Task: estimate the r2SCAN+SOC result for yttrium dititanate (Y₂Ti₂O₇) in Cmc2₁.
Answer: r2SCAN Eg w/ SOC 3.74 eV

Q: What does r2SCAN+SOC give for C₁₄H₁₁CdClN₄S in P1̄?
A: The hole-band spin splitting is 0.00 meV, the valence-band spin-splitting constant is 0.00 eV Å, the CB spin splitting is 0.00 meV and the spin-splitting coefficient αCB is 0.00 eV Å.

Q: What does HSE06 give for titanium sesquioxide (Ti₂O₃) in Cm?
A: The theoretical smallest valence-to-conduction band separation at the same k-point is 1.81 eV.

Task: estimate the r2SCAN result for RhAg₂Zn₅ in I4/mmm.
Answer: imaginary part of the interband dielectric function at 0.5 eV 44, imaginary part of the interband dielectric function at 0.75 eV 41, imaginary part of the interband dielectric function at 1 eV 29, imaginary part of the interband dielectric function at 1.25 eV 20, imaginary part of the interband dielectric function at 1.5 eV 20 and imaginary part of the interband dielectric function at 2 eV 13

Task: estimate the r2SCAN+rVV10 result for C₇H₁₂INO in P1̄.
Answer: mean Bader atomic volume of carbon 7.6 Å^3, mean Bader atomic volume of hydrogen 6.0 Å^3, mean Bader atomic volume of oxygen 17.8 Å^3, mean Bader atomic volume of nitrogen 12.8 Å^3 and mean Bader atomic volume of iodine 46.2 Å^3

Q: What does r2SCAN+rVV10 give for K₃IrCl₇ in Cm?
A: The electron effective mass is 16.00 m₀.

Q: What does r2SCAN give for CaPt₂In₂ in P2₁/m?
A: The DOS at EF with SOC is 0.41 per eV per atom.

Task: estimate the r2SCAN result for NbZn₇ in Fm3̄m.
Answer: formation energy per atom -0.04 eV/atom

Q: What does r2SCAN+rVV10 give for BaHgBr₄ in I4₁/a?
A: The NN Hg–Br separation is 2.65 Å and the NN Ba–Br separation is 3.26 Å.

Q: What does r2SCAN+rVV10 shifted to the HSE06 gap give for SeI3 in C2/m?
A: The theoretical absorption onset relative to the band gap is 0.41 eV, the direct absorption edge (α = 10 μm⁻¹) is 2.24 eV, the direct optical absorption coefficient α at λ = 589 nm is 0.00 per μm and the photovoltaic efficiency limit of a 0.5 μm film from direct optical transitions is 15.4 %.

Q: What does r2SCAN give for AuCu3-type LuPd₃?
A: The volume-normalised absorption cross-section of a small spherical particle in water over 400–700 nm is 7.7 μm²/μm³ and the volume-normalised absorption cross-section of a small spherical particle in water over 700–1350 nm is 8.0 μm²/μm³.

Task: estimate the HSE06 result for Fr₂PuO₄ in I4/mmm.
Answer: theoretical energy band gap 2.27 eV